Computed values

* Ti2P2O9 (space group P2_1/c): DD-RSH-CAM calculated bandgap 7.43 eV
* 4Hb-tantalum disulfide, +0.5% biaxial strain parallel to (0001): LDA+SOC calculated bandgap 0.00 eV